When Ag substituting for In in hexagonal GdInO3 (1 in 6) is calculated with DD-RSH-CAM (remark: doubtful), the computed widest gap near the Fermi level is 2.880 eV.
When a (100) slab of monoclinic BaSF (No. 12) (11.7 Å film) is calculated with DFT (r2SCAN), the electron affinity is 0.87 eV.
When tetragonal WCoNi2 (No. 119) is calculated with r2SCAN-L, the density of states within about 0.4 eV of the Fermi level is 0.791 states/eV per atom.
We ran DFT (r2SCAN) on triclinic K2Sn4SeS7 (No. 1) (remark: doubtful: the cells may differ in a second way, such as a distortion that only some of them made, so their differences needn't come from the stated change) and found that its energy of mixing from KSn2Se4 and KSn2S4 in the Cm structure is 1.934 meV/atom.